Calculated properties

Q: What does rev-vdW-DF2 give for the band of the Si-O stretch of OH bonded to Si (mixed with the bend of OH bonded to Si; motion of the slab's own bonds; the lower in wavenumber of 2 such; one mode per cell) at the reacting site before the step Ga-O-H* + HfCl4 → Ga-O-HfCl3* + HCl (earlier: GaMe3 binds at O-H and loses Me as CH4, then H2O replaces the grafted group's Me with OH, releasing CH4 (twice)) on α-cristobalite SiO2(101) with 4.9 single silanols per nm² (1.6 nm² cell) (remark: such values missed their lab check in r2SCAN+rVV10)?
A: The harmonic wavenumber is 874 cm-1.

Q: What does rev-vdW-DF2 give for the surface reaction SiH3Cl_ad → SiH3_ad + Cl_ad on Si-terminated Mo3Si(110) in the presence of 7.4 coadsorbed Br per nm² (surface cell area 1.35 nm²) (remark: this method missed its lab check on clean surfaces' barriers; the layer rearranges into a higher form than its reference, and a lower one may exist; an adsorbed state may be short-lived)?
A: The activation energy of the reverse reaction from the separately adsorbed products is 0.09 eV.

Q: What does HSE06 give for a Na_Mg-Na_Mg pair in B1 MgO (charge 0, spin 1, about D2h symmetry, nucleus: Mg with 6 O at 2.03 to 2.12 Å, 2.05 Å from the atom with the most spin, mean of 4 alike) (remark: HSE06, which gave the structure, may spread the hole too far; the isotropic part lacks core polarization)?
A: The ²⁵Mg A-tensor eigenvalue closest to zero is 2.08 MHz, the principal value of A(²⁵Mg) with the second-largest magnitude is 2.86 MHz and the magnesium-25 hyperfine interaction along the principal axis of strongest coupling is 2.87 MHz.

Task: estimate the rev-vdW-DF2 result for the reaction Ru(PhEt)(chd)* → Ru(cyclo[C(CHCH3)CHCHCHCHCH])(chd)* + H* on Ru(10-11) (PhEt: ethylbenzene, chd: 1,3-cyclohexadiene) (remark: this method missed its lab check; an adsorbed state has a lower form, perhaps behind a barrier).
Answer: activation energy from the adsorbed reactant 0.44 eV

Task: estimate the r²SCAN result for a Ga atom (bonded to 4 O; to 5 O without the defect; 3.56 Å from the defect) at an O vacancy holding one H (charge -1; as H on metal; the missing O was bonded to 2 In and 2 Zn; nearest metals In at 1.6 Å, In at 2.0 Å, Zn at 2.1 Å, Zn at 3.2 Å and Zn at 3.5 Å) in a-In–Ga–Zn–O with cation ratio In:Ga:Zn = 5:1:3 (remark: such values missed their lab check; a learned potential made the glass; metals trap two of the electrons, and in HSE06 such forms are almost never as stable as charge +1).
Answer: ⁷¹Ga quadrupole coupling C_Q (eQV_zz/h) 11.1 MHz and asymmetry parameter η of the electric field gradient tensor 0.65

Task: estimate the r²SCAN with HSE06 band edges result for Ar_i in ferroelectric LiNbO3 (R3c) (remark: the carriers may be the host's own; a lower state may be missing; the host's gap is unsure; the carriers probably lie mostly on the host's atoms; the guest may have taken a host atom's site).
Answer: E(2+/0) - E_VBM 1.88 eV and E_CBM - E(2+/0) 3.15 eV

Q: What does r²SCAN+rVV10 give for the reaction C=C + HCl → C(Cl)-CH of one molecule with one C=C bond in hydrogenated amorphous carbon with 36 atomic percent hydrogen (simulated as C96H54) (representative 1.32 Å C=C bond, attacked C with 3 C neighbours, partner C with 3 C neighbours at 116° and 126° to the double bond) (remark: the glass is a bond-switching model)?
A: The ZPVE contribution to the reactant-complex energy (w.r.t. the infinitely separated molecule and glass) is 0.04 eV and the ΔZPE of reaction (vs. free molecule + bare glass) is 0.18 eV.

Q: What does LAK on r²SCAN geometries give for an O atom (bonded to 2 In, 1 Ga and 1 Zn; to 1 In, 1 Ga and 1 Zn without the defect; 3.76 Å from the defect) at interstitial H (charge -1; as a hydroxyl; nearest metals Ga at 2.3 Å, Zn at 2.6 Å, Ga at 2.6 Å, In at 2.8 Å and In at 2.8 Å) in a-In–Ga–Zn–O with cation ratio In:Ga:Zn = 2:1:3 (remark: such values missed their lab check; a learned potential made the glass; metals trap two of the electrons, and in HSE06 such forms are almost never as stable as charge +1; includes a lasting rearrangement of the glass)?
A: The ¹⁷O quadrupole coupling C_Q (eQV_zz/h) is 1.18 MHz.

Q: What does ωB97M-V//ωB97X-D3(BJ) give for the gas-phase dissociation SnF(hmds)⁻ → SnF + hmds⁻ (hmds: bis(trimethylsilyl)amido) (remark: not checked against measurements)?
A: The fragmentation energy at 0 K is 2.02 eV.

Q: What does ωB97M-V/SMD//B3LYP-D4 give for the first transition state in the aqueous oxidation of the Ge-Ge bond of GeH(OH)2-GeH3 (a cluster model of germanium) by H2O2 with HF (3 further explicit waters, etchant at 1 mol/L, its parts already together, multistep oxidation; at this point: Ge-O forms and H transfer)?
A: The Ge–Ge(leaving group) Wiberg bond index is 0.94, the q_IAO(central Ge) is 1.00 e, the partial charge on the leaving germanium from intrinsic atomic orbital analysis is 0.34 e and the Wiberg bond index of the forming Ge–O bond is 0.17.

Task: estimate the DD-RSH-CAM result for Be_Y in rhombohedral YOF (remark: the carriers may be the host's own; a charge may not be stable; a further charge may be stable; this method missed its lab check).
Answer: maximum stable charge state 3 e

Q: What does PBEsol give for one adsorbed niobium atom at a step with a triangular microfacet (B type) on the (111) surface of aluminum (remark: the same calculation in r2SCAN+rVV10 missed its lab check on metal adatoms; the adatom is metastable, as it's lower once it enters or rearranges the surface; the adatom is partly embedded, or the surface buckles under it)?
A: The adsorption energy at the step foot, relative to the free atom (negative = bound) is -6.065 eV.

Q: What does r²SCAN give for the Cu_Mo-H_i pair in cubic Mo (Im-3m) (supercell of 108 sites, pair distance 3.60 Å, 1 shared host neighbour, H with 4 neighbouring Mo) (remark: not checked against measurements)?
A: The binding energy E_b (positive values indicate an attractive interaction) is 0.057 eV.

Task: estimate the r²SCAN result for substitutional P on the W site in amorphous WN (sample mean, one value per site) (remark: not checked against measurements; a learned potential made the glass; only 1 site gave a value; sites were chosen for an easy hop of the host's atom).
Answer: binding energy to a neighboring W vacancy (positive = attractive) -0.15 eV and difference in vacancy-mediated diffusion activation energy from W self-diffusion, taken as barrier difference less vacancy binding energy -1.35 eV

Q: What does LAK on r²SCAN geometries give for an O atom (bonded to 1 In and 2 Ga; 3.48 Å from the defect) at an O vacancy (charge +2; the missing O was bonded to 3 Ga; nearest metals Ga at 1.7 Å, Ga at 2.1 Å, Ga at 2.2 Å, Ga at 2.5 Å and Ga at 3.3 Å) in a-In-Ga-O (cation ratio In:Ga = 1:5) (remark: such values missed their lab check; a learned potential made the glass)?
A: The ¹⁷O quadrupole coupling C_Q (eQV_zz/h) is 4.84 MHz.

Task: estimate the ωB97X-D3(BJ) result for the gas-phase reaction Hf(MeCp)2(CH3)2 + cyclo[CH2SiH2CH2SiH2] → Hf(CH2SiH2CH2SiH2(cyclo[CHCHCHCHC(CH3)]))(MeCp)(CH3)2 (second reactant: a molecular model of a carbosilane ring of two Si; surface modeled: a low-k organosilicate).
Answer: ΔS_rxn at 298 K and 1 bar -138.0 J/(mol K) and ΔZPE of reaction -5.5 kJ/mol

Q: What does r²SCAN give for a free-standing (001) slab, 2.34 nm thick, of tetragonal TaAs (I41md) (asymmetric slab of 16 atomic layers, Ta-terminated top surface, T = 300 K, transport along the lower-conductance in-plane <100> direction, projected onto atomic spheres) (remark: a lower magnetic state may have been missed; the relaxation wasn't fully converged; magnetic here, unlike the bulk, perhaps spuriously)?
A: The proportion of the total ballistic conductance G_bal in atomic plane 7 from the top (a plane of tantalum) is 6.3 %, the proportion of the total ballistic conductance G_bal in atomic plane 8 from the top (a plane of arsenic) is 0.9 %, the proportion of the total ballistic conductance G_bal in atomic plane 9 from the top (a plane of tantalum) is 5.5 %, the proportion of the total ballistic conductance G_bal in atomic plane 10 from the top (a plane of arsenic) is 1.2 %, the proportion of the total ballistic conductance G_bal in atomic plane 11 from the top (a plane of tantalum) is 6.8 % and the proportion of the total ballistic conductance G_bal in atomic plane 12 from the top (a plane of arsenic) is 1.2 %.

Task: estimate the PBEsol result for polar orthorhombic (Pca21) ZrO2 with Ca on 6.25% of the cation sites and W on 6.25% of the cation sites (stress-free, one quasi-random Zr28Ca2W2O64 cell, uniform polarization reversal with the polar and spacer layers swapping roles) (remark: not checked against measurements).
Answer: polarization reversal barrier 28.8 meV per formula unit, energy offset of the reversed-polarization state from the starting state, without dopant migration -3.3 meV per formula unit and c-axis spontaneous polarization, half the polarization change on switching 53.7 μC cm⁻²

Task: estimate the r²SCAN result for a free-standing (110) slab, 0.62 nm thick, of cubic CoSi (P213) (Si-terminated 12-layer film, both faces cut 0.58 Å above the next Co/Si layer, one-sided ordered F adsorption of 3.7 atoms/nm² on the top) (remark: magnetic here, unlike the bulk, perhaps spuriously).
Answer: adsorbate height h_F measured from the film's topmost atom 1.36 Å and closest contact distance from adsorbed fluorine to any silicon atom 1.62 Å

Task: estimate the r²SCAN + harmonic transition-state theory result for an extra O atom in amorphous W36Si14N50 (mean over cells, no tunneling) (remark: not checked against measurements; for H in metallic glasses such barriers are mostly above the measured ones; a learned potential made the glass; may be off by several orders of magnitude).
Answer: log10 diff. coeff. (m²/s) at 25 °C -72.4, log10 diff. coeff. (m²/s) at 100 °C -59.2 and log10 diff. coeff. (m²/s) at 400 °C -35.7

Task: estimate the PBEsol on r²SCAN geometries result for dissolved Fe in Ni2Al3 (P-3m1) (rich limits set by the pure elements or spontaneous vacancies, ignoring other compounds) (remark: the same calculation in r2SCAN missed its lab check; this route is in doubt).
Answer: Q (V_Ni mechanism, equilibrium, Ni-rich, from the most stable site) 5.01 eV and equilibrium activation energy for diffusion by the Ni vacancy mechanism, relative to its most stable site (Al-rich limit) 3.21 eV

Task: estimate the r²SCAN result for an In atom (neighbours O at 2.07, 2.11, 2.12 and 2.14 Å; H at 1.88 Å; nearest metal Ga at 3.04 Å; 1.88 Å from the defect) at an O vacancy holding one H (charge +1; as H on metal; the missing O was bonded to 4 In; nearest metals In at 2.0 Å, In at 2.2 Å, In at 2.4 Å, In at 2.6 Å and In at 3.3 Å) in amorphous In-Ga oxide (In:Ga = 3:1) (remark: not checked against measurements; a learned potential made the glass; without the cell's charged background, about 0.2 eV higher per unit of positive charge; with the core hole its sign may differ).
Answer: initial-state ΔBE(In 1s) vs. the In mean in the defect-free film 0.20 eV and In 1s binding energy shift without final-state effects, relative to the same atom in the absence of the defect 0.52 eV

Task: estimate the r²SCAN+rVV10 result for initially adsorbate-free 4H-SiC(11-20) bearing 3.7 adsorbed HF per nm² (1.07 nm² surface cell).
Answer: mean QTAIM (Bader) atomic charge in the starting surface, surface Si subsequently bonded to 1 added F 2.76 e, mean net atomic charge (Bader) after modification, surface Si with 1 added F neighbors 3.07 e, average backbond length to C before the modification for surface Si bound to 1 of the added F (intact backbonds only) 1.796 Å and ⟨d(Si–C)⟩ of the intact back bonds after modification for surface Si bonded to 1 of the added F atoms 1.849 Å

Q: What does TASK give for Si on Hf's site near the interface of HfO2 on Si(001) (HfO2/Si(001) interface 1 (upper Si face), 3.6 Å into the a-HfO2, site coordinated by 8 O) (remark: one site in one model; shallow levels aren't counted; includes a wider rearrangement of the stack)?
A: The stable charge q for E_V ≤ E_F ≤ E_C of Si is 0.00 e.

Task: estimate the RPBE//rev-vdW-DF2 result for the reaction CH2C* → CHC* + H* on Sc/Si-terminated ScSi(010) (axes c < a < b).
Answer: activation energy from the adsorbed reactant 0.96 eV

Task: estimate the G0W0@ωB97X-D3(BJ)//ωB97X-D3(BJ) result for gaseous SnH3(SiMe3) (name: trihydrido(trimethylsilyl)tin) (remark: not checked against measurements).
Answer: E_B of occupied level 2 (numbered from the HOMO, degenerate levels grouped) 11.1 eV, E_B of occupied level 3 (numbered from the HOMO, degenerate levels grouped) 11.4 eV, E_B of occupied level 4 (numbered from the HOMO, degenerate levels grouped) 13.8 eV, E_B of occupied level 5 (numbered from the HOMO, degenerate levels grouped) 14.0 eV, E_B of occupied level 6 (numbered from the HOMO, degenerate levels grouped) 14.6 eV and E_B of occupied level 7 (numbered from the HOMO, degenerate levels grouped) 15.4 eV

Q: What does HSE06 on r²SCAN geometries give for an In atom (bonded to 5 O at 2.04 to 2.21 Å) in a-In-Zn-O (cation ratio In:Zn = 1:3) (melt-quench model no. 5, without defects) (remark: such values missed their lab check, which had only other elements; a learned potential made the glass; the sign means little, as η is near 1)?
A: The ¹¹⁵In quadrupolar coupling constant C_Q is 311 MHz.

Task: estimate the optB86b-vdW on r²SCAN geometries result for Pd on Mo's site in Mo3Al (Pm-3n) (rich limits set by the pure elements or spontaneous vacancies, ignoring other compounds) (remark: not checked against measurements).
Answer: dissolution energy of Pd from bulk Pd (Mo-rich) 0.85 eV and dissolution energy of Pd from bulk Pd (Al-rich) 0.55 eV

Task: estimate the ωB97M-V/SMD//B3LYP-D4 result for the aqueous cleavage of the Si-Si bond of SiH-Si under the dimer of a nine-atom cage cut from Si(100) and capped with H (a cluster model of silicon) by HF2⁻ (3 further explicit waters, etchant at 1 mol/L, associative path) (remark: this method missed its lab check).
Answer: activation free energy at 25 °C (largest rise from the reactants or any earlier minimum) 103.2 kJ/mol, log10 of the per-bond transition state theory rate in s⁻¹ at 25 °C in 1 M etchant -5.3 and log10 of the bimolecular Eyring rate constant per bond (L mol⁻¹ s⁻¹, 25 °C, dilute limit) -5.3

Q: What does r²SCAN give for cubic Rh (Fm-3m) (under (110)[1-10] shear, all other stress components relaxed) (remark: run without spin, though a magnetic state lies lower at the highest stress; past the first instability in r2SCAN)?
A: The E_strain at shear strain γ = 17.5% is 150.2 meV/atom, the E_strain at shear strain γ = 21% is 207.3 meV/atom, the E_strain at shear strain γ = 22.5% is 232.5 meV/atom, the E_strain at shear strain γ = 24.5% is 267.3 meV/atom and the E_strain at shear strain γ = 28% is 325.3 meV/atom.

Q: What does r²SCAN+rVV10 give for Pt_5/(2×1)-O/W(110) (θ_O = 0.5 ML, O at 3-fold hollow sites) (remark: this method missed its lab check; reactions weren't searched for, so a lower one may exist)?
A: The energy of the surface-bond-breaking configuration relative to the lowest-energy intact configuration is -4.66 eV.

Q: What does ωB97M-V/C-PCM//B3LYP-D4 give for the aqueous oxidation of the Ge-Si bond of GeH(OH)2-SiH3 (a cluster model of SiGe) by H2SO5 (3 further explicit waters, etchant at 1 mol/L, its parts already together, an alternative to the lowest path found, multistep oxidation) (remark: this method missed its lab check; ωB97M-V's barriers for Ge and SiGe are far above those from measured etch rates)?
A: The activation free energy at 25 °C (largest rise from the reactants or any earlier minimum) is 80.2 kJ/mol.